{"compound": "Hf2GeN4", "space_group": "Pbam", "method": "DFT (r2SCAN)", "magnetic moment per atom [Bohr magnetons per atom]": 0.00}
{"compound": "Mn3SrO4", "space_group": "P2_1", "method": "r2SCAN+U", "E_form [eV atom⁻¹]": -2.18}
{"compound": "GaPdMn", "space_group": "P6_3/mmc", "method": "DFT (r2SCAN)", "E_form [eV atom⁻¹]": -0.51}
{"compound": "Li12AgTi5Si6O29", "space_group": "P4mm", "method": "hybrid DFT (HSE06)", "E_form [eV atom⁻¹]": -2.67}
{"compound": "Ge2TeS6", "space_group": "P2_1", "method": "r2SCAN+rVV10", "magnetic moment per atom [Bohr magnetons per atom]": 0.00}
{"compound": "post-perovskite magnesium metasilicate", "method": "DD-r2SCANH", "computed Eg [eV]": 9.00, "observed": "MgSiO3 (enstatite, Pbca): band gap = 8.8 eV (300 K, normal-incidence specular reflectance)"}
{"compound": "Pt3NiCoMo2", "space_group": "C2/m", "method": "DFT (r2SCAN)", "atomic volume [Å³/atom]": 14.0}
{"compound": "Zn2CdTe3", "space_group": "Cmc2_1", "method": "hybrid DFT (HSE06)", "atomic volume [Å³/atom]": 31.0}
{"compound": "yttrium monocarbide (YC)", "space_group": "I4/mmm", "system": "treated as non-magnetic", "method": "r2SCAN+rVV10", "E_form [eV atom⁻¹]": -0.18}
{"compound": "VMn2S4", "space_group": "Imma", "method": "DFT (r2SCAN)", "atomic volume [Å³/atom]": 18.8}
{"compound": "HfLi2TeO6 (011) surface", "space_group": "Pnn2", "method": "r2SCAN+rVV10", "specific surface energy [J m⁻²]": 1.15}
{"compound": "NiVGe (210) surface", "space_group": "Pnma", "system": "treated as non-magnetic", "method": "DFT (PBEsol)", "work function Φ [eV]": 4.80}
{"compound": "Fe2O5As", "space_group": "C2/m", "method": "r2SCAN+U", "atomic volume [Å³/atom]": 12.1}
{"compound": "GaCoGeO5", "space_group": "Cc", "method": "r2SCAN+U", "atomic volume [Å³/atom]": 9.3}
{"compound": "IrCo2Mn", "space_group": "P4/mmm", "method": "DFT (r2SCAN)", "maximum local magnetic moment [Bohr magnetons]": 3.58, "saturation magnetisation μ_0M_s [T]": 1.99, "spin polarization ratio at the Fermi energy (absolute value) [%]": 63, "energy gain of the FM state over the most stable alternative spin configuration [meV per magnetic atom]": 91}
{"compound": "Zn4NiY", "space_group": "P-6m2", "method": "DFT (r2SCAN)", "density [g/cm³]": 7.19, "decomposition energy (negative if stable) [meV per atom]": 6, "atomisation energy per atom [eV atom⁻¹]": 2.82, "electronic DOS g(EF) [per eV per atom]": 0.51}